Simulation summary

r²SCAN with HSE06 band edges predicts that antisite strontium on the barium sublattice (Sr_Ba) in Ba₂SrWO₆ (#148) (at the chemical potential limit most favorable to the defect) has a formation energy with the Fermi level at midgap of 0.11 eV. r²SCAN with HSE06 band edges gives interstitial hydrogen (Hᵢ) in Na₂PdO₂ (#71) a zero-phonon line energy E_ZPL for capture of a hole by the defect with charge 0 of 1.67 eV, a reorganization energy for hole capture by the q = 0 defect of 0.89 eV, an average phonon energy ⟨ħω⟩ for hole trapping at a defect of charge 0 of 42 meV, a S (Huang–Rhys, lower bound) for h⁺ capture at q = 0 of 21.2, a classical barrier for nonradiative hole capture in charge state 0 of 0.17 eV and a peak emission energy Eem for hole capture at charge 0 (if radiative) of 0.78 eV.